Simulation summary

## CuPd2Zn (Fm-3m), (110) in-plane biaxial strain of +1.6%
DFT-HSE06 results
calculated band gap: 0.00 eV

## Zr3Zn (Pmmn)
MS-PBEl results
calculated band gap: 0.00 eV

## AlNaSbH (P63mc)
DFT-HSE06 results
calculated band gap: 2.20 eV

## SnSi3Ge2N8 (Pm)
DFT-HSE06 results
calculated band gap: 4.12 eV

## InLaAgSr (P4mm)
DFT-r2SCAN results
calculated band gap: 0.00 eV

## Ge5Se6 (C2/m)
AM05 results
calculated band gap: 0.00 eV

## Ge3S4Se2 (P3m1)
SOGGA11 results
calculated band gap: 0.21 eV

## SrCoO6Br (P312), +0.5% uniaxial strain along [0001]
DFT-HSE06 results
calculated band gap: 2.86 eV